Simulation summary

Calculations on InZrSbO6 (No. 102) with r2SCAN+rVV10 yield a ΔHf of -2.43 eV/atom.

Calculations on NbInSn (No. 180) with r2SCAN meta-GGA yield a ΔHf of -0.06 eV/atom.